Simulation summary

- CeCuRbTe₄ [P4/nmm]: r²SCAN+rVV10 calculated bandgap 0.00 eV
- euclase (AlBeHO₅Si): DFT-HSE06 calculated bandgap 7.52 eV
- Ca₄CuGa₃ [Pmm2]: r²SCANh calculated bandgap 0.00 eV
- CuAu-I-type GaSb₀.₅As₀.₅: DFT-HSE06 calculated bandgap 0.56 eV [experimental value: GaSb0.5As0.5 (alloy, F-43m): band gap = 0.81 eV]
- CrIr₆O₃₆Sc₁₇ [P1]: DFT-HSE06 calculated bandgap 3.34 eV
- AuCa₂₄Hf₃O₃₂ [P4/mmm]: DFT-HSE06 calculated bandgap 2.18 eV
- MgSb₄Si₂Zn [I4̄]: DFT-r2SCAN calculated bandgap 0.80 eV
- Sn3S4 [C2/m]: G0W0 with spin-orbit coupling calculated bandgap 0.80 eV